DFT results

## rutile SnO₂ (space group #136), substitutional Pt on the Sn site, charge +1, spin 1/2, about D2h symmetry, nucleus: Sn with 6 O at 2.06 to 2.07 Å, 5.87 Å from the atom with the most spin, mean of 4 alike
r2SCAN on HSE06 geometries results
net spin within the atom's Voronoi cell: 0.000 electrons